* unsupported (101) nanosheet comprising 8 cationic layers of orthorhombic Pca21-Hf₀.₅Zr₀.₅O₂, spontaneous polarization along c, Hf and Zr on alternating atomic planes, substitutional NH on O sites at 1 per 37 Å² of each surface: r²SCAN+rVV10 (remark: not checked against measurements; sensitive to the arrangement of H) vacuum level at the polarization's positive face minus that at its negative face -1.60 eV, change in ionisation energy from the bare film (from the bulk band edge, mean of both faces) -0.47 eV
* substrate-free film of 5 cation planes cleaved parallel to (111) from a rhombohedral HfO₂ crystal (R3), indexed on a 5.1 × 5.1 × 5.1 Å cell, with 1 × (OH⁻ added on the positive face and H⁺ added on the negative face) per 44 Å² cell, faces named by its polarization as cut: r²SCAN on r²SCAN+rVV10 geometries (remark: not checked against measurements; the film left that phase as it relaxed, and what it became depends on the search; sensitive to the arrangement of H) vacuum level at the polarization's positive face minus that at its negative face 0.55 eV
* a free-standing (011) film of 8 cation layers cut from polar orthorhombic (Pca21) ZrO2, polar axis c, 1×2 cell, with 1 × (OH⁻ added on the positive face and H⁺ added on the negative face) per 76 Å² cell: r²SCAN+rVV10 (remark: not checked against measurements; sensitive to the arrangement of H) vacuum level at the polarization's positive face minus that at its negative face -0.10 eV